First-principles data

A Zn atom (with a share of the trapped electrons; neighbours O at 1.90 and 1.94 Å; nearest metal In at 2.61 Å; 2.83 Å from the defect) at an O vacancy holding one H (charge -1; as H on metal; the missing O was bonded to 1 Ga and 2 Zn; nearest metals Ga at 1.6 Å, Zn at 2.4 Å, Zn at 2.8 Å, Zn at 3.3 Å and Ga at 3.3 Å) in amorphous InGaZnO4 of low density (5.53 g/cm³) was studied in DFT (r2SCAN) (remark: a learned potential made the glass; metals trap two of the electrons, and in HSE06 such forms are almost never as stable as charge +1), where its gain of s electrons in the atom's sphere (relative to the same atom without the defect) equals 0.10.